tetragonal BaEuSn2O6 (space group P4/mmm) by GGA-PBEsol -> magnetic moment 0.7 μB per atom